Computed values

vitreous GeSe, reaction Ge-Se + HCl → Ge-Cl + H-Se of one molecule with one Ge-Se bond, at one 2.43 Å bond picked as typical, with the attacked Ge bonded to 2 Se and 1 Ge, and the leaving Se to 2 Ge at an angle of 104° to the bond, with the molecule beside it, before it reacts / r2SCAN+rVV10 (remark: a learned potential made the glass) / net atomic charge on the attacked Ge (Bader): 0.55 e / atoms-in-molecules (AIM) net charge of the leaving selenium: -0.70 e / Bader charge of the chlorine from the molecule: -0.41 e / net Bader charge on the transferring H: 0.32 e
vitreous GeSe2, reaction Ge-Se + H2 → Ge-H + H-Se of one molecule with one Ge-Se bond, at one 2.56 Å bond picked for a low transition state, with the attacked Ge bonded to 2 Se, and the leaving Se to 2 Ge at an angle of 111° to the bond, with the molecule beside it, before it reacts / r2SCAN+rVV10 (remark: a learned potential made the glass) / net atomic charge on the attacked Ge (Bader): 0.73 e / atoms-in-molecules (AIM) net charge of the leaving selenium: -0.55 e / Bader charge q of the attacking H from the incoming molecule: -0.04 e / net Bader charge on the transferring H: 0.00 e